Simulation summary

At the SOGGA11 level, the Sn_Si⁰ defect (site 2 of 3) in ordered Sn0.4Si0.6 (space group I-4m2, tetragonal) (30-atom host supercell, Si-rich regime) (remark: doubtful: it includes the strain energy of another functional's geometry) shows a defect formation energy of -0.42 eV.

When undoped NaNbO3 (orthorhombic, Pmc21) is measured, the optical gap is 3.52 eV (powder, diffuse reflectance Tauc plot). According to HSE, the V_O⁰ defect (site 2 of 4) in sodium niobate (space group Pmc2_1, orthorhombic) (simulation box of 40 atoms) (remark: doubtful: a label or description may not fit the structure that was computed) has a computed largest gap near E_F of 3.400 eV.

At the GGA-PBEsol level, Ag3Cu2Al3 (space group R3m) shows an electronic density of states near the Fermi level (within about 0.2 eV) of 0.290 states/eV per atom, a modulus of rigidity (Hill average) of 41.09 GPa, a Hill-averaged Young's modulus of 109.9 GPa, a stiffness matrix element C11 of 171.2 GPa, a stiffness matrix element C12 of 83.49 GPa and a stiffness matrix element C13 of 84.70 GPa.

According to GGA-PBEsol, the V_F⁰ defect (6-fold site) in Cs2MoF5 (space group P4/mmm, tetragonal) (simulation box of 32 atoms) has a total spin moment per cell of 1 Bohr magnetons and a maximum local spin moment of 2.352 Bohr magnetons.

At the rVV10 level, the V_O⁰ defect in NbOBrI2 (space group C2, monoclinic) (simulation box of 30 atoms) (remark: doubtful: the cell isn't fully relaxed) shows a computed largest gap near E_F of 0.851 eV and a computed occupied-unoccupied gap of 0.000 eV.

At the r2SCAN+rVV10 level, a freestanding sheet of Fe2Ga2S5 (space group P6_3/mmc, hexagonal) (2 monolayers) (remark: not the ground state) shows a cleavage energy of 0.08 J/m2.

At the r2SCAN+D3(BJ) level, the V_Se⁰ defect (site 5 of 8) in ordered Hf0.8Zr0.2S0.4Se1.6 (space group P3m1, trigonal) (45-atom supercell, referenced to the pure elements) shows a defect formation energy of 3.58 eV.

At the r²SCAN level, Cr substituting for Si in Fe3Si (space group Fm-3m) (1 in 8) (remark: doubtful) shows a cell parameter a of 5.636 Å, a mean dopant–neighbour distance over the 8 closest atoms of 2.445 Å and a relative change in volume per atom of 0.771 %.

According to GGA-PBEsol, the V_Au⁰ defect (next to 3 Au, 3 In and 6 Pd) in Pd4Au3In2 (space group C2/m, monoclinic) (36-atom supercell, referenced to the pure elements) has a defect formation energy of 1.00 eV.

At the r²SCAN level, TaNiAl2 (space group P4/mmm, tetragonal) shows an electronic density of states near the Fermi level (within about 0.2 eV) of 0.432 states/eV per atom and a mean Fermi velocity ⟨v_F⟩ of 4.523 10⁵ m/s.

At the SevenNet-0+D3(BJ) (machine-learned potential) level, the In_Si defect in Cd4SiSe6 (space group Cc, monoclinic) (on 1 of 4 sublattice sites) shows a ΔE_sub of 1.05 eV.

At the HSE06@PBE level, the (010) surface of TaNbO5 (space group P21/m) (3.8 Å film) shows a computed min. direct gap of 4.808 eV.

At the LC-ωPBE level, Cs6Na3Ir3O2Cl16 (space group P1, triclinic) (short dopant–dopant distance) (remark: doubtful: it includes the strain energy of another functional's geometry) shows an energy change ΔE on forming the pair from isolated defects of -0.167 eV.

According to SevenNet-0 (machine-learned potential), Ba2NbSnO6 (space group Fm-3m, cubic) has an elastic Debye temperature θ_D of 422.1 K.

According to GGA-PBEsol, Sc2HfNiCu2Al3 (space group Amm2) has an E_f of -0.53 eV atom⁻¹.

At the PET-OMat-S (machine-learned potential) level, a (100) slab of Fe4Pd4Ni5 (space group I4/m, tetragonal) (4.7 Å thick) shows a surface energy γ of 1.98 J/m2.

According to r²SCAN, the Ti_La⁰ defect in sodium lanthanum titanate (space group R3, rhombohedral) (40-atom supercell, referenced to the pure elements) has a defect formation energy of 3.30 eV.

At the MACE-MPA-0 (machine-learned potential) level, the Ga_Cd defect in KNaCdSnS4 (space group I-4, tetragonal) (on 1 of 4 sublattice sites) shows a ΔE_sub of 0.00 eV.

According to GGA-PBEsol, a (11-20) slab of MgYbGa4 (space group P-6m2, hexagonal) (4.4 Å thick) (remark: doubtful: the cells may differ in a second way, such as a distortion that only some of them made, so their differences needn't come from the stated change) has a workfunction of 3.96 eV.

According to PET-OMAD-S (machine-learned potential), Ir2CuZn (space group P4mm) has a modulus of rigidity (Hill average) of 115.3 GPa, a Hill-averaged Young's modulus of 291.4 GPa, a stiffness matrix element C11 of 433.0 GPa, a stiffness matrix element C12 of 101.6 GPa, a stiffness matrix element C13 of 149.5 GPa and a stiffness matrix element C33 of 237.7 GPa.

At the r2SCAN+SOC level, the V_Se⁰ defect (site 3 of 3) in HgZn5Se3Te3 (space group P3m1, trigonal) (36-atom supercell, referenced to the pure elements) (remark: doubtful: it includes the strain energy of another functional's geometry) shows a defect formation energy of 2.12 eV.

At the HSE level, a (010) slab of Pb3SeTe2 (space group C2/c, monoclinic) (6.7 Å thick) shows a computed energy gap of 0.21 eV.

At the r2SCAN+SOC level, a (001) slab of Ta2NbMo8 (space group C2/m, monoclinic) (13.7 Å thick) (remark: doubtful: it includes the strain energy of another functional's geometry) shows a surface energy γ of 3.48 J/m2.

According to HSE, a (100) slab of CaInO2Cl (space group C2/m, monoclinic) (5.4 Å thick) has a computed energy gap of 2.81 eV.

According to revM11, CuBC4N4 (space group P-43m) has a computed largest gap near E_F of 10.60 eV and a computed occupied-unoccupied gap of 10.60 eV.

At the r2SCAN+SOC level, the V_Ga⁰ defect in ordered Sc0.5Ga0.25Al0.25N (space group C2/m, monoclinic) (simulation box of 32 atoms) shows a computed largest gap near E_F of 1.826 eV and a computed occupied-unoccupied gap of 0.000 eV.

According to HSE, the (10-10) surface of Mg2Co3Ga (space group P63/mmc) (12.6 Å film) has a computed energy gap of 0.00 eV.

According to MACE-MPA-0 (machine-learned potential), La2FeGaC (space group P4/mmm, tetragonal) has an average volume per atom of 21.0 Å³ per atom.

According to r²SCAN, a (110) slab of strontium pyrotantalate (space group C2/m, monoclinic) (5.6 Å thick) has an ionization energy of 6.64 eV.

At the GGA-PBEsol level, In substituting for V in a sheet of HfZrVS6 (1 in 4) shows a total spin moment per cell of 2.007 Bohr magnetons and a maximum local spin moment of 0.703 Bohr magnetons.

According to PBEsol+DMFT, ordered Mn3Si0.5Ge0.5 (space group P4/mmm, tetragonal) has a computed energy gap of 0.00 eV.

At the r²SCAN level, the N_S defect (next to 2 Mn and 1 Ni) in MnNiS4 (space group Imma, orthorhombic) (6.25% N doping) (remark: not the ground state) shows an electronic density of states near the Fermi level (within about 0.4 eV) of 0.273 states/eV per atom, a near-E_F spin polarization of 1.63 %, a total spin moment per cell of 10.71 Bohr magnetons and a maximum local spin moment of 3.012 Bohr magnetons.